{"formula": "monoclinic barium sulfite", "sg": "P21/m", "xc": "DFT-HSE06", "calculated bandgap energy [eV]": 5.85}
{"formula": "Ba(PF6)F", "sg": "P-1", "xc": "DFT-r2SCAN", "B/G": 2.01, "speed of sound (longitudinal) [km s⁻¹]": 3.53, "vt [km s⁻¹]": 1.93, "average sound velocity [km s⁻¹]": 2.15, "Debye temperature [K]": 269, "amorphous limit of the lattice thermal conductivity [W/mK]": 0.73}